Calculated properties

Sn3Si3Ge2 (Cm)
functional: hybrid DFT (HSE06)
formation energy referenced to the C2/m phases of Si3Ge and Sn3Ge: 89.65 meV/atom